First-principles data

| compound | symmetry | case | theory | remark | result |
|---|---|---|---|---|---|
| RuO3(OH) adsorbed on Ru/Si-terminated CsCl-type RuSi(110) | - | - | RPBE//rev-vdW-DF2 | the same calculation in rev-vdW-DF2 missed its lab check | formation energy E_f with respect to solid ruthenium and gaseous H2O and H2 2.17 eV |
| Hf0.5Zr0.5O2:Gd (Pca2₁, 6.25% cation-site substitution, 1.56% of O sites vacant for charge balance) | - | (001) thin film under -3% epitaxial strain, equal biaxial, one Hf15Zr15Gd2O63 SQS supercell, single-domain, Cartesian 1 along the longest lattice vector of the polar cell, 3 along +P with fluorite as the zero of polarization | r²SCAN+rVV10 | not checked against measurements | stiffness tensor element c44 90 GPa; stiffness tensor element c55 95 GPa; stiffness tensor element c66 141 GPa |
| cobalt aluminide | #221 | C_i migration, exposed to CH4 and H2 at 1 bar each, extrapolated from infinite dilution, ignoring compound formation | r²SCAN+rVV10 + harmonic transition-state theory on rescaled r²SCAN geometries and vibrations | not checked against measurements; run without spin, though r2SCAN would give the crystal moments | log₁₀ of the permeability Φ (atoms m⁻¹ s⁻¹) at 100 °C -44.2; log₁₀ of the permeability Φ (atoms m⁻¹ s⁻¹) at 400 °C -12.1; log₁₀ of the permeability Φ (atoms m⁻¹ s⁻¹) at 800 °C 3.0 |
| clean, flat (001) facet of MnP-structured PtSi with Si termination | - | termination whose next layer down is (Pt) at a depth of 0.66 Å, minimal surface unit cell | PBEsol with spin–orbit coupling + Boltzmann transport | the same calculation in r2SCAN missed its lab check on pure metals | fraction of drift momentum lost in surface scattering, 1 - p (0 if specular) 0.084; resistivity increase due to surface scattering times film thickness, per surface, for thick films, averaged over the direction of current flow 2.20 μΩ cm nm; Δρ·d per surface, thick-film limit, I ∥ [010] 4.01 μΩ cm nm; Δρ·d per surface, thick-film limit, I ∥ [100] 0.43 μΩ cm nm; unrelaxed 1 − p, with p the Fuchs specularity parameter (0 for specular reflection) 0.080; slope of film resistivity versus inverse thickness per surface, thick-film limit, if surface scattering were fully diffuse 26.37 μΩ cm nm |